Simulation summary

With r2SCAN meta-GGA, we obtain for monoclinic TeSe2O6 (P21/c, No. 14) a calculated bandgap energy of 2.12 eV.
Calculations on a neutral Nb vacancy (site 3 of 4) in rhombohedral Nb4MoS10 (niobium molybdenum sulfide) (R3m, No. 160) (45 atoms per supercell, pure elements as reference) with rVV10 yield a defect formation enthalpy ΔH_f of 5.00 eV.
With r2SCAN meta-GGA, we obtain for monoclinic ZnTaVO6 (zinc tantalum vanadium oxide) (Cm, No. 8) a heat of formation of -2.54 eV per atom.
Calculations on Al substituting for Ge in Cr4InGeC2 (P-6m2) (1 in 4) with r2SCAN meta-GGA yield a unit-cell edge length a of 2.998 Å.
Calculations on cubic ScHf6N8 (scandium hafnium nitride) (Fm-3m, No. 225) with rev-vdW-DF2 yield a near-Fermi-level density of states (DOS, window half-width ≈ 0.4 eV) of 0.160 states/eV per atom.
With r2SCAN meta-GGA, we obtain for Pb substituting for Ti in L12 TiAl3 (Pm-3m) (6.25% Pb) a near-Fermi-level density of states (DOS, window half-width ≈ 0.4 eV) of 0.512 states/eV per atom.
With DD-RSH-CAM, we obtain for neutral S on the Se site in tetragonal Pb7S5Se2 (I4/mmm, No. 139) (calculated in a cell of 28 atoms) a calculated largest gap near E_F of 0.599 eV and a calculated HOMO-LUMO energy gap ΔE_HL of 0.599 eV.
Calculations on Ta incorporated on the Ca sublattice (site 2 of 3) in breyite (calcium metasilicate) (1 of 6 replaced) with HSE06 hybrid DFT yield a calculated largest gap near E_F of 4.404 eV, a calculated HOMO-LUMO energy gap ΔE_HL of 1.482 eV, a total magnetization of the cell of 3 Bohr magnetons and a maximum local spin moment of 1.847 Bohr magnetons.